| crystal | system | theory | remark | result |
|---|---|---|---|---|
| missing N atom near the interface of an Al2SiO5 film on GaN(0001) | 6.1 Å into GaN from interface 2, N-face GaN (000-1) / Al2SiO5, 4-fold Ga coordination | HSE06 hybrid DFT | one site in one model; a metastable level; this method missed its lab check | optical (vertical) defect level for charge +2 → +1, referenced to the valence band edge of GaN 1.74 eV; reorganization energy in the final charge state, q = +2 → +1 0.98 eV; optical (vertical) defect level for charge +1 → +2, referenced to the valence band edge of GaN -0.07 eV; reorganization energy in the final charge state, q = +1 → +2 0.83 eV; mass-weighted displacement ΔQ between charge states +2 and +1 3.6 amu^½ Å |
| nitrogen on the oxygen site near the Al2O3/GaN(0001) interface | 2.7 Å into amorphous Al2O3 from interface 1 (Ga face, (0001), of GaN), site bonded to 3 Al | HSE06 hybrid DFT | one site in one model; this method missed its lab check | optical (vertical) defect level for charge 0 → -1, referenced to the valence band edge of GaN 2.71 eV; reorganization energy in the final charge state, q = 0 → -1 1.24 eV; optical (vertical) defect level for charge -1 → 0, referenced to the valence band edge of GaN 0.29 eV; reorganization energy in the final charge state, q = -1 → 0 1.18 eV; mass-weighted displacement ΔQ between charge states 0 and -1 1.9 amu^½ Å |
| Al vacancy near the interface of pseudomorphic Al0.5Ga0.5N on GaN(0001) | d = 6.0 Å into Al0.5Ga0.5N from interface 2, (000-1) N-face of GaN abutting Al0.5Ga0.5N, NN: 4 N | HSE06 hybrid DFT | one site in one model; this method missed its lab check | optical (vertical) defect level for charge 0 → -1, referenced to the valence band edge of GaN 1.85 eV; reorganization energy in the final charge state, q = 0 → -1 0.65 eV; optical (vertical) defect level for charge -1 → 0, referenced to the valence band edge of GaN 0.64 eV; reorganization energy in the final charge state, q = -1 → 0 0.56 eV; mass-weighted displacement ΔQ between charge states 0 and -1 1.9 amu^½ Å |
| missing N atom near the interface of a HfO2 film on GaN(0001) | GaN side of interface 2, the N-face (000-1) of GaN facing HfO2, 0.9 Å in, 3 Ga and 1 Hf neighbours | HSE06 hybrid DFT | one site in one model; a metastable level; the defect moves or rebonds away from this site; includes a wider rearrangement of the stack; this method missed its lab check; includes rebonding | optical (vertical) defect level for charge +1 → +2, referenced to the valence band edge of GaN 0.16 eV; reorganization energy in the final charge state, q = +1 → +2 2.82 eV; mass-weighted displacement ΔQ between charge states +2 and +1 18.3 amu^½ Å |